Crystal; Theory; Remark; Result
amorphous Zr18.4Nb7.2Ta5.6O68.8; r2SCAN with HSE06's shift; a learned potential made the glass; "theoretical Tauc gap 4.45 eV; refractive index at 633 nm 2.194"
amorphous (Zr0.58Hf0.31Ti0.11)O2; r2SCAN; a learned potential made the glass; static dielectric constant 22.7
amorphous Si36.3Al1.9O34.6N27.2; r2SCAN+rVV10; a learned potential made the glass; "density 2.632 g/cm³; Young's modulus 141 GPa; mean coordination of the cations 3.98; mean bond length 1.693 Å; formation energy -2.01 eV/atom"
amorphous La45Al40.5Si14.5 oxide; a learned potential; -; "density 4.572 g/cm³; number density 69.00 atoms/nm³; mean coordination of the cations 5.443"